Calculated properties

[harmonic transition-state theory on optB88-vdW//rev-vdW-DF2] the reaction cyclo[CH(SiCl2)CHCHCHCH]* → cyclo[CH(SiCl)CHCHCHCH]* + Cl* on Co/Si-terminated CoSi(100) (remark: the same calculation in rev-vdW-DF2 missed its lab check on barriers): log10 of the forward rate constant in s⁻¹ (200 °C) = 8.9, log10 of the forward rate constant in s⁻¹ (300 °C) = 9.4, log10 of the forward rate constant in s⁻¹ (400 °C) = 9.8, log10 of the backward rate constant in s⁻¹ (300 °C, per site at unit coverages) = 9.8
[harmonic transition-state theory on r²SCAN+rVV10//rev-vdW-DF2] CH3CCHC* dissociation to CH2CCHC* + H* on the NiSi(111) surface exposing both Ni and Si (remark: the same calculation in rev-vdW-DF2 missed its lab check on barriers): log10 of the forward rate constant in s⁻¹ (200 °C) = 0.0, log10 of the forward rate constant in s⁻¹ (300 °C) = 2.0, log10 of the forward rate constant in s⁻¹ (400 °C) = 3.5, log10 of the backward rate constant in s⁻¹ (300 °C, per site at unit coverages) = 2.5
[harmonic transition-state theory on RPBE//rev-vdW-DF2] dissociation of adsorbed Ti(CH2) into adsorbed Ti and adsorbed CH2 on the Al-terminated Al3Ti(110) surface (remark: the program warned about an electronic state): log10 of the forward rate constant in s⁻¹ (200 °C) = 5.3, log10 of the forward rate constant in s⁻¹ (300 °C) = 6.7, log10 of the forward rate constant in s⁻¹ (400 °C) = 7.6, log10 of the backward rate constant in s⁻¹ (300 °C, per site at unit coverages) = 11.6
[harmonic transition-state theory on r²SCAN+rVV10//rev-vdW-DF2] loss of one H atom from adsorbed CH3CH to the surface, forming CH3C* and H*, on Al-terminated Al3Ta(110) (remark: the same calculation in rev-vdW-DF2 missed its lab check on barriers): log10 of the forward rate constant in s⁻¹ (200 °C) = 4.9, log10 of the forward rate constant in s⁻¹ (300 °C) = 6.4, log10 of the forward rate constant in s⁻¹ (400 °C) = 7.4, log10 of the backward rate constant in s⁻¹ (300 °C, per site at unit coverages) = 10.9
[harmonic transition-state theory on RPBE//rev-vdW-DF2] *MoOF3 → *MoOF2 + *F on Mo(110) predosed with oxygen to 10.7 atoms nm⁻², 1.12 nm² cell (remark: the layer rearranges into a higher form than its reference, and a lower one may exist; the layer has a lower arrangement that the search missed): log10 of the forward rate constant in s⁻¹ (200 °C) = 2.6, log10 of the forward rate constant in s⁻¹ (300 °C) = 4.4, log10 of the forward rate constant in s⁻¹ (400 °C) = 5.7
[harmonic transition-state theory on optB88-vdW//rev-vdW-DF2] Rh(CH2CHCH2)2* dissociation into Rh(CH2CHCH2)* and CH2CHCH2* on Rh(111) (remark: the same calculation in rev-vdW-DF2 missed its lab check on barriers): log10 of the forward rate constant in s⁻¹ (200 °C) = 9.3, log10 of the forward rate constant in s⁻¹ (300 °C) = 10.0, log10 of the forward rate constant in s⁻¹ (400 °C) = 10.5, log10 of the backward rate constant in s⁻¹ (300 °C, per site at unit coverages) = 7.9
[harmonic transition-state theory on optB88-vdW//rev-vdW-DF2] loss of one H atom from adsorbed CH3NCH2 to the surface, forming CH3NCH* and H*, on Si-terminated NiSi2(111) (remark: the same calculation in rev-vdW-DF2 missed its lab check on barriers): log10 of the forward rate constant in s⁻¹ (200 °C) = 5.1, log10 of the forward rate constant in s⁻¹ (300 °C) = 6.5, log10 of the forward rate constant in s⁻¹ (400 °C) = 7.5, log10 of the backward rate constant in s⁻¹ (300 °C, per site at unit coverages) = 8.7, log10 of the reaction probability per collision from the gas (300 °C) = -0.1
[harmonic transition-state theory on r²SCAN+rVV10//rev-vdW-DF2] loss of one N atom from adsorbed HCN to the surface, forming CH* and N*, on Si-terminated CoSi2(111) (remark: the same calculation in rev-vdW-DF2 missed its lab check on barriers): log10 of the forward rate constant in s⁻¹ (200 °C) = -11.7, log10 of the forward rate constant in s⁻¹ (300 °C) = -7.3, log10 of the forward rate constant in s⁻¹ (400 °C) = -4.3, log10 of the reaction probability per collision from the gas (300 °C) = -10.6
[harmonic transition-state theory on rev-vdW-DF2] H elimination from cyclo[CH(SiH3)CHCHCHCH]* to give cyclo[CH(SiH2)CHCHCHCH]* + H* on the Si-terminated (112) face of tetragonal MoSi2 (remark: this method missed its lab check on barriers): log10 of the forward rate constant in s⁻¹ (200 °C) = 0.1, log10 of the forward rate constant in s⁻¹ (300 °C) = 2.1, log10 of the forward rate constant in s⁻¹ (400 °C) = 3.5, log10 of the reaction probability per collision from the gas (300 °C) = -1.9
[harmonic transition-state theory on r²SCAN+rVV10//rev-vdW-DF2] reaction Ru(cymene)(chd)* → Ru(cymene)* + chd* on Ru(0001), chd: 1,3-cyclohexadiene, cymene: p-cymene (remark: the same calculation in rev-vdW-DF2 missed its lab check on barriers; the path may rise further; only an estimate, as no saddle converged): log10 of the forward rate constant in s⁻¹ (200 °C) = 0.6, log10 of the forward rate constant in s⁻¹ (300 °C) = 2.8, log10 of the forward rate constant in s⁻¹ (400 °C) = 4.3, log10 of the backward rate constant in s⁻¹ (300 °C, per site at unit coverages) = -20.4, log10 of the reaction probability per collision from the gas (300 °C) = 0.0
[harmonic transition-state theory on r²SCAN+rVV10//rev-vdW-DF2] bond scission of adsorbed Al(CH3)2Cl that gives Al(CH3)2* and Cl* on nickel (111) (remark: the same calculation in rev-vdW-DF2 missed its lab check on barriers; a bond is so stretched that an adsorbate may be little more than its pieces; a pose with a barely broken bond is lower; the path may not begin at the reactant's pose; it probably has a faster way to split): log10 of the forward rate constant in s⁻¹ (200 °C) = 12.2, log10 of the forward rate constant in s⁻¹ (300 °C) = 12.2, log10 of the forward rate constant in s⁻¹ (400 °C) = 12.2
[harmonic transition-state theory on r²SCAN+rVV10//rev-vdW-DF2] dissociation of adsorbed HN(CH3)2 into adsorbed N(CH3)2 and H on Si/Ti-terminated C54 TiSi2(131) (a < b < c setting) (remark: the same calculation in rev-vdW-DF2 missed its lab check on barriers): log10 of the forward rate constant in s⁻¹ (200 °C) = 4.4, log10 of the forward rate constant in s⁻¹ (300 °C) = 5.9, log10 of the forward rate constant in s⁻¹ (400 °C) = 7.0, log10 of the backward rate constant in s⁻¹ (300 °C, per site at unit coverages) = 6.9, log10 of the reaction probability per collision from the gas (300 °C) = 0.0